We ran r2SCAN on ordered Sc$_{0.4}$Ga$_{0.2}$Al$_{0.4}$N in R3m and found that its average electron effective mass is 0.47 m_e.
We ran PBEsol on ClCs$_{2}$H$_{3}$Pd in Amm2 and found that its average electron effective mass is 0.41 m_e.